Calculated properties

Q: What does transition-state theory on HSE06-D3(BJ)//r²SCAN+rVV10 give for TaCl5 adsorbed on a full inhibitor layer of (dimethylamino)trimethylsilane (bound by SiMe3(NMe2) + H* → SiC3H9* + C2H7N; 2.8 per nm²), less one molecule per cell, on OH-terminated amorphous SiO2 (4.1 OH nm⁻²) (1.45 nm² supercell, gas pressure 10 Pa) (remark: not checked against measurements; one patch of a glass that a learned potential made; the slab has a lower form; with estimated vibrations)?
A: The log₁₀ of the equilibrium fractional surface coverage of the undissociated molecule at 400 °C, reactions excluded is -6.5.